Simulation summary

Crystal & System & Functional & Remark & Result \\
\hline
OH-terminated SiO$_{2}$(101) (α-cristobalite, single silanols, 4.9 OH nm⁻²) & etch step (*O)3Si(NH2) + HCl(g) → (*O)2SiCl(NH2) + *OH (HCl breaking the Si-O back bond), in-plane cell area of 1.63 nm² & transition-state theory on rev-vdW-DF2//r²SCAN+rVV10 & r2SCAN+rVV10 missed its lab check on barriers; a higher saddle may lie on the way; a proton is already shared or passed in the adsorbed state & log10 of the rate constant of crossing the barrier in s⁻¹ (from the adsorbed state, 25 °C) -19.1; log10 of the rate constant of crossing the barrier in s⁻¹ (from the adsorbed state, 250 °C) -5.4; log10 of the rate constant of crossing the barrier in s⁻¹ (from the adsorbed state, 600 °C) 2.0 \\
(110) surface of germanium with every outermost atom terminated by a single hydrogen atom & etch step (*Ge)(*GeH)GeF2 → the surface without it + GeF2(g) (GeF2 leaving; once the site has reacted with 1 HF), in-plane cell area of 1.36 nm² & transition-state theory on HSE06-D3(BJ)//r²SCAN+rVV10 & r2SCAN+rVV10 missed its lab check on barriers & log10 of the rate constant of crossing the barrier in s⁻¹ (25 °C) -13.7; log10 of the rate constant of crossing the barrier in s⁻¹ (250 °C) -1.7; log10 of the rate constant of crossing the barrier in s⁻¹ (600 °C) 4.6 \\
β-Si3N4(0001) with 6.0 OH and 6.0 NH per nm² & etch step (*N)Si(OH)3 + H2O(g) + H2O(g) → *NH + H2O(g) + Si(OH)4(g) (H2O breaking the last Si-N back bond, with a second H2O as the proton's relay; once the site has reacted with 2 H2O), 1.50 nm² cell & transition-state theory on r²SCAN+rVV10 & this method missed its lab check on barriers; a higher saddle may lie on the way; the reference surface relaxed to a lower form; the surface is metastable, as it has a lower form & log10 of the rate constant of crossing the barrier in s⁻¹ (from the adsorbed state, 25 °C) -18.7; log10 of the rate constant of crossing the barrier in s⁻¹ (from the adsorbed state, 250 °C) -6.3; log10 of the rate constant of crossing the barrier in s⁻¹ (from the adsorbed state, 600 °C) 0.2 \\